First-principles data

crystal & symmetry & case & functional & remark & result \\
\hline
gas-phase dissociative electron attachment e⁻ + CrCp(CO)2(NO) → CrCp(CO)2 + NO⁻ & - & - & r2SCAN-D4//ωB97X-D3(BJ) & not checked against measurements; the double hybrid and the other functionals disagree & Eth (thermochemical, 0 K) 2.97 eV \\
wurtzite AlN & P63mc & Ga on Al's site next to Ti on Al's site, charge +1 & DFT-r2SCAN & - & QTAIM charge of a single Al atom 4.1 Å away from the defect centre 2.41 e; QTAIM charge of a single N atom 4.4 Å away from the defect centre -2.41 e; average partial charge from Bader analysis of 4 aluminum atoms 4.5 Å away from the defect center 2.42 e \\
R3m phase of InGaZnO4 with fluorine impurities occupying 1% of the oxygen lattice sites (4.9×10²⁰ per cm³) & - & Ga, Zn in separate layers, ordered array of neutral dopants, site adjacent to 1 Ga and 3 Zn atoms, undoped-host r2SCAN cell, site point group 3m, SOC off & DFT-r2SCAN & not checked against measurements; another form is close in energy, and other methods may prefer it & shift of the valence band maximum on doping, referenced to the host atomic cores -0.027 eV; unfolded spectral weight of the valence band maximum 92 %; atom-projected weight of F at the valence band edge EV 0.1 %; doping-induced conduction band edge shift (aligned at the host cores) -0.033 eV; spectral weight PKm(k) of the conduction band edge state 99 %; proportion of the CBM wavefunction residing on F 0.1 % \\
gallium zinc oxide (amorphous, 1 Ga per 2 Zn) & - & O atom (bonded to 4 Zn at 1.94 to 2.03 Å), defect-free quenched configuration #5 & DFT-r2SCAN & such values missed their lab check; a learned potential made the glass & electric quadrupole coupling constant C_Q of the O-17 nucleus 1.33 MHz; electric field gradient asymmetry parameter 0.51 \\
Si0.5Ge0.5 biaxially strained to match the underlying Si(001) substrate & - & Si vacancy (charge 0; 2.1 Å into the Si0.5Ge0.5 from the interface; nearest its centre are Ge at 2.0 Å, Si at 2.1 Å and Ge at 2.1 Å) in a stack & PBEsol on HSE06 geometries & atoms' shifts narrowly missed their lab check; one small model of the interface & defect-induced Ge 2p BE shift in the initial-state approximation (one atom, 2.0 Å from the defect center) 0.06 eV; defect-induced Si 2p BE shift without final-state effects (mean of 2 atoms 2.1 Å from the defect center) 0.39 eV; defect-induced Ge 2p BE shift in the initial-state approximation (one atom, 2.1 Å from the defect center) 0.05 eV; defect-induced Si 2p BE shift in the initial-state approximation (one atom, 3.5 Å from the defect center) 0.28 eV; defect-induced Ge 2p BE shift in the initial-state approximation (one atom, 3.5 Å from the defect center) 0.10 eV; defect-induced Si 2p BE shift without final-state effects (mean of 2 atoms 3.6 Å from the defect center) 0.26 eV \\
reaction SiH3CH3* → CH3* + SiH3* on Si-terminated tetragonal MoSi2(112) precovered with 6.5 CH3 per nm² & - & surface cell area 1.24 nm² & optB88-vdW//rev-vdW-DF2 & not checked against measurements; the surface itself rearranges; the layer rearranges into a lower form than its reference; the layer rearranges into a higher form than its reference, and a lower one may exist; the layer has a lower arrangement that the search missed; may include a further rebuilding of the surface & reaction energy relative to isolated adsorbed species, without coadsorbate interactions 0.75 eV \\
a-In–Ga–Zn–O with cation ratio In:Ga:Zn = 2:1:2 & - & O atom (bonded to 1 In, 2 Ga and 1 Zn at 1.88 to 2.27 Å), defect-free quenched configuration #7 & HSE06 on r2SCAN geometries & such values missed their lab check; a learned potential made the glass; the sign means little, as η is near 1 & electric quadrupole coupling constant C_Q of the O-17 nucleus 2.05 MHz \\
a single Ti adatom on bare CoSi2(111), ending in a Si-Co-Si trilayer & - & - & r2SCAN+rVV10 & this method missed its lab check on metal adatoms & energy change on adsorbing an isolated atom on the surface (negative if bound) -6.476 eV \\
bare Mo(110) & - & band of the C-H stretch of CH3 bonded to C (the lower in wavenumber of 2 such; 2 modes per cell) at the reacting site after the step SiH3(NiPr2) → SiH3* + NiPr2*, 1.1 nm² cell & rev-vdW-DF2 & not checked against measurements; the product may have lower forms & absolute IR intensity A per cell (E-field perpendicular to the surface) 4.4 km/mol \\
reaction CO* → C* + O* on Si-terminated NbSi2(10-12) precovered with 11.7 O per nm² & - & surface cell area 1.53 nm² & harmonic transition-state theory on r2SCAN+rVV10//rev-vdW-DF2 & the same calculation in rev-vdW-DF2 missed its lab check on clean surfaces' barriers; the surface itself rearranges; the layer rearranges into a higher form than its reference, and a lower one may exist; the layer has a lower arrangement that the search missed; may include a further rebuilding of the surface & log10 of the forward rate constant in s⁻¹ at 200 °C 10.6; log10 of the forward rate constant in s⁻¹ at 300 °C 10.8; log10 of the forward rate constant in s⁻¹ at 400 °C 10.9 \\
clean strained-Si (001) surface (2×1, +1.5% in-plane strain) & - & reaction SiH3CH3(g) → SiH2CH3* + H* (dissociative adsorption) at the two atoms of one dimer (bare Si and bare Si), 2.44 nm² surface cell & RPBE//r2SCAN+rVV10 & not checked against measurements & adsorption energy before reaction (negative if bound) 0.04 eV \\
CdS & P63mc & wurtzite structure, in tension along [0001], other stresses relaxed & DFT-r2SCAN & - & transverse strain ε⊥ orthogonal to [2-1-10] and the load under an applied tensile strain of 15% -3.6 %; transverse strain ε⊥ orthogonal to [2-1-10] and the load under an applied tensile strain of 16.9% -3.6 %; transverse strain ε⊥ orthogonal to [2-1-10] and the load under an applied tensile strain of 17.5% -3.5 %; transverse strain ε⊥ orthogonal to [2-1-10] and the load under an applied tensile strain of 18.1% -3.5 %; transverse strain ε⊥ orthogonal to [2-1-10] and the load under an applied tensile strain of 18.8% -3.3 %; transverse strain ε⊥ orthogonal to [2-1-10] and the load under an applied tensile strain of 20% -2.8 % \\